Tl3Sm (#221); r2SCAN meta-GGA; ⟨V_Bader⟩(Sm) 21.0 Å3; ⟨V_Bader⟩(Tl) 29.0 Å3
Zr2Sc3CaN6 (#12); r2SCAN meta-GGA; ⟨V_Bader⟩(Ca) 10.5 Å3; ⟨V_Bader⟩(Sc) 9.0 Å3; ⟨V_Bader⟩(Zr) 11.1 Å3; ⟨V_Bader⟩(N) 14.1 Å3
Cr2FeBiO8 (#12); r²SCAN+U; ⟨V_Bader⟩(Bi) 12.2 Å3; ⟨V_Bader⟩(Fe) 7.5 Å3; ⟨V_Bader⟩(Cr) 7.1 Å3; ⟨V_Bader⟩(O) 12.0 Å3
CdGeI4 (#12); r²SCAN+rVV10; ⟨V_Bader⟩(Cd) 18.6 Å3; ⟨V_Bader⟩(Ge) 19.2 Å3; ⟨V_Bader⟩(I) 44.1 Å3
C11H8IN3O (#2); r²SCAN+rVV10; ⟨V_Bader⟩(C) 9.5 Å3; ⟨V_Bader⟩(H) 5.6 Å3; ⟨V_Bader⟩(O) 16.6 Å3; ⟨V_Bader⟩(N) 15.0 Å3; ⟨V_Bader⟩(I) 44.9 Å3
Hf2TiInN (P4/mmm); r2SCAN meta-GGA; ⟨V_Bader⟩(Hf) 16.0 Å3; ⟨V_Bader⟩(Ti) 12.5 Å3; ⟨V_Bader⟩(In) 26.8 Å3; ⟨V_Bader⟩(N) 12.0 Å3
VLiCs2F6 (#12); r²SCAN+U; ⟨V_Bader⟩(Cs) 34.2 Å3; ⟨V_Bader⟩(Li) 2.9 Å3; ⟨V_Bader⟩(V) 7.6 Å3; ⟨V_Bader⟩(F) 15.6 Å3
Ru2PrGe2 (#139); r2SCAN meta-GGA; ⟨V_Bader⟩(Pr) 20.0 Å3; ⟨V_Bader⟩(Ru) 19.0 Å3; ⟨V_Bader⟩(Ge) 17.2 Å3
CdCs4Cl6 (#167); r²SCAN+rVV10; ⟨V_Bader⟩(Cs) 37.7 Å3; ⟨V_Bader⟩(Cd) 16.0 Å3; ⟨V_Bader⟩(Cl) 33.7 Å3
GaLiCs2P2 (#72); r²SCAN+rVV10; ⟨V_Bader⟩(Cs) 36.2 Å3; ⟨V_Bader⟩(Li) 3.9 Å3; ⟨V_Bader⟩(Ga) 14.5 Å3; ⟨V_Bader⟩(P) 34.7 Å3
SnAu5 (#155); r2SCAN meta-GGA; ⟨V_Bader⟩(Au) 18.7 Å3; ⟨V_Bader⟩(Sn) 16.7 Å3
RhNiHf4 (#97); r2SCAN meta-GGA; ⟨V_Bader⟩(Hf) 17.7 Å3; ⟨V_Bader⟩(Ni) 17.9 Å3; ⟨V_Bader⟩(Rh) 22.2 Å3